DFT results

crystal	symmetry	method	average volume per atom [Å3/atom]
PtRbCsC₂	P3m1	MS0	28.4